Simulation summary

According to r2SCAN+rVV10, Pt adatom on free-standing 1H-MoS2 monolayer with a MoS_3 vacancy cut from the upper face, one Mo removed with three of its S neighbours (remark: not checked against measurements; a trap on the path costs more to leave; from below, a trap on the path costs more to leave; leaving the opening costs more) has a penetration barrier from above, relative to the landing site of 0.05 eV and an activation energy for passing through the sheet from below, starting from the landing site of 0.68 eV. According to r2SCAN+rVV10, one Pd atom on free-standing monolayer 1H-MoS2 with one Mo vacancy (remark: not checked against measurements; a trap on the path costs more to leave; leaving the opening costs more) has a trans-sheet penetration energy barrier measured from the as-landed position of 0.00 eV. According to HSE06+rVV10 on r2SCAN+rVV10 geometries, Sn adatom on free-standing 1H-WSe2 monolayer with a WSe_3 vacancy cut from the upper face, one W removed with three of its Se neighbours (remark: not checked against measurements; assumes that the spin changes freely; leaving the opening costs more) has a penetration barrier from above, relative to the landing site of 0.45 eV and an activation energy for passing through the sheet from below, starting from the landing site of 0.60 eV. According to r2SCAN+rVV10, 1H-WSe2 monolayer, free-standing, with two side-by-side Se vacancies in the upper Se plane and one Mo atom (remark: not checked against measurements; the top is a crossing of two electronic states; from below, a trap on the path costs more to leave; assumes that the spin changes freely) has a penetration barrier from above, relative to the landing site of 3.53 eV and an activation energy for passing through the sheet from below, starting from the landing site of 0.24 eV. According to HSE06+rVV10 on r2SCAN+rVV10 geometries, one Zr atom on a free-standing trigonal-prismatic (1H) MoS2 monolayer lacking one S atom in the upper face and the S atom directly beneath it (remark: not checked against measurements) has a trans-sheet penetration energy barrier measured from the as-landed position of 3.68 eV. At the r2SCAN+rVV10 level, one Na atom on free-standing graphene with a single C vacancy whose 3 rim atoms are replaced by N (remark: not checked against measurements) shows a trans-sheet penetration energy barrier measured from the as-landed position of 4.54 eV. According to RPBE on r2SCAN+rVV10 geometries, single Ca atom on freestanding pristine monolayer WS2 in the 1H phase (remark: not checked against measurements; assumes that the spin changes freely) has a trans-sheet penetration energy barrier measured from the as-landed position of 7.68 eV. At the rev-vdW-DF2 on r2SCAN+rVV10 geometries level, lone K atom on a one-layer-thick, defect-free h-BN membrane without a substrate (remark: not checked against measurements) shows a trans-sheet penetration energy barrier measured from the as-landed position of 10.82 eV. At the rev-vdW-DF2 on r2SCAN+rVV10 geometries level, one Ca atom on free-standing monolayer 1H-MoS2 with a vacancy of one Mo and three of its S neighbours (cut from the upper face) (remark: not checked against measurements; leaving the opening costs more) shows a penetration barrier from above, relative to the landing site of 1.29 eV and an activation energy for passing through the sheet from below, starting from the landing site of 1.24 eV. According to HSE06+rVV10 on r2SCAN+rVV10 geometries, single Mg atom on freestanding 1T-PtSe2 monolayer with two Se vacancies at nearest sites on opposite faces (remark: not checked against measurements; leaving the opening costs more) has a trans-sheet penetration energy barrier measured from the as-landed position of 1.07 eV. According to RPBE on r2SCAN+rVV10 geometries, single V adatom on a free-standing pristine 1T-HfS2 monolayer (remark: not checked against measurements; the saddle is unconfirmed; an electronic state is unsure; assumes that the spin changes freely) has a trans-sheet penetration energy barrier measured from the as-landed position of 2.56 eV. At the r2SCAN+rVV10 level, Mg adatom on a free-standing 1H-MoTe2 monolayer containing a single top-layer Te vacancy (remark: not checked against measurements; assumes that the spin changes freely) shows a penetration barrier from above, relative to the landing site of 3.10 eV and an activation energy for passing through the sheet from below, starting from the landing site of 1.36 eV.